Simulation summary

compound	case	method	remark	result
5-atom cobalt nucleus on the clean TiN(100) surface	lowest-energy isomer identified, without surface reaction	r²SCAN+rVV10	this method missed its lab check	per-atom dissociation energy of the supported cluster into isolated adatoms 1.18 eV; energy to remove one atom from the cluster as an isolated adatom 2.04 eV; mean adsorption energy per atom relative to free atoms (positive = exothermic) 3.50 eV; E_frag (3 + 2 atoms, fragments adsorbed) 2.45 eV
Ir cluster of 4 atoms on the Si(111) surface, each top Si site bearing a single CH3	lowest-energy isomer identified, without surface reaction	rev-vdW-DF2	the same calculation in r2SCAN+rVV10 missed its lab check; may include a change of the surface itself; an atom lies within the surface; includes the cost of raising sunken adatoms to the surface; rests on an intact structure that is metastable against reacting with the surface	per-atom dissociation energy of the supported cluster into isolated adatoms 0.10 eV; energy to remove one atom from the cluster as an isolated adatom 1.76 eV